Calculated properties

Sc2ZnGa, (110) film, about 9 Å thick, with Au for the outermost Ga; GGA-PBEsol; average nearest-neighbour interatomic distance: 2.795 Å; distance between the outermost atomic planes: 7.130 Å; dNN between a substituted site and the rest of the film: 2.728 Å
TaFe4Rh (F-43m); r²SCAN; net spin magnetization integrated over the cell: 38.9 μB; largest single-site spin moment (m_max): 2.584 μB
ScTi3, (001) film, about 9 Å thick ({0001} on the underlying hexagonal axes), with Y for the outermost Sc; r²SCAN; WF: 3.61 eV
PbCdSn2Te3Se (Pmmm); PET-OMat-S (machine-learned potential); Hill-averaged shear modulus GH: 19.90 GPa; Hill Young's modulus EH: 51.55 GPa; frequency of the highest optical mode at Γ in the computed cell: 115.0 cm^-1; νH: 0.295; polycrystalline longitudinal elastic wave velocity vl: 3.183 km s⁻¹; vt (polycrystal): 1.716 km s⁻¹
Cu2C3S3 (P-1), Mg substituting for S (site 1 of 3), 1 in 12; HSE (remark: doubtful: it includes the strain energy of another functional's geometry); substitution energy: 0.38 eV
CaPdAuAg (I-4m2), (100) surface, 6.3 Å film; GGA-PBEsol (remark: doubtful); DOS near EF (about ±0.2 eV): 0.400 states/eV per atom
Pt2Au (I4/mmm, No. 139); optB88-vdW (remark: doubtful: it includes the strain energy of another functional's geometry); ΔEf: 0.06 eV/atom
Tl3SeF (P21/m), (100) surface, 15.2 Å film; r²SCAN; ionization potential (IP): 3.90 eV
Sr5Ge3 (I4/mcm, No. 140), silicon on the germanium site (8-fold site), 1 in 12; rev-vdW-DF2; DOS near EF (about ±0.4 eV): 0.543 states/eV per atom
BaCaCuAl (R3m), In substituting for Al, 1 in 7; r²SCAN; DOS near EF (about ±0.4 eV): 0.853 states/eV per atom
SrSb2 (110) surface (P21/m, No. 11), 9.5 Å film; r²SCAN; DOS near EF (about ±0.2 eV): 0.455 states/eV per atom
Nb3VO10 (Pm, No. 6); HSE06+D3; enthalpy of mixing ΔH_mix from the P21/m end members V2O5 and Nb2O5: 24.04 meV/atom